First-principles data

* Y2ZnAl3 (space group Fmmm), (100) surface: r2SCAN surface energy σ 1.3 J m-2
* PrCoGe2 (space group Cmcm), (110) slab: r2SCAN surface energy σ 1.2 J m-2
* NdCuBi2 (space group P4/nmm), (101) surface: r2SCAN+rVV10 surface energy σ 0.8 J m-2
* CsAgZrS3 (space group P2_1/m), (110) slab: r2SCAN+rVV10 surface energy σ 0.5 J m-2